Simulation summary

Q: What does harmonic transition-state theory on r2SCAN+rVV10//rev-vdW-DF2 give for the reaction ScCp2Cl* → ScCp2* + Cl* on Al/Sc-terminated Al3Sc(111) precovered with 6.9 CH3 per nm² (supercell area of 2.03 nm²) (remark: the same calculation in rev-vdW-DF2 missed its lab check on clean surfaces' barriers; may be too fast, as any rise to the separated fragments isn't counted)?
A: The log10 k_fwd (s⁻¹) at 200 °C is 0.1, the log10 k_fwd (s⁻¹) at 300 °C is 2.2, the log10 k_fwd (s⁻¹) at 400 °C is 3.7 and the log10 γ (reaction probability per gas-phase collision with the surface, no blocking by the layer, 300 °C) is -8.8.

Task: estimate the B3LYP-D4/C-PCM result for the intermediate in the aqueous oxidation of the Si-H bond of SiH2(OH)-H by HO2⁻ (3 further explicit waters, etchant at 1 mol/L, multistep oxidation; at this point: adduct).
Answer: interatomic distance r(Si-H) for the bond to the departing group 1.493 Å